Calculated properties

According to PBE+U, MgCoMn₄O₈ (space group #22) has a net spin moment of 0.21 μ_B/atom. According to r2SCAN+D3(BJ), ZnPb₃O₄ (space group #99) has a harmonic average of the effective mass of holes over crystal directions of 1.719 m_e.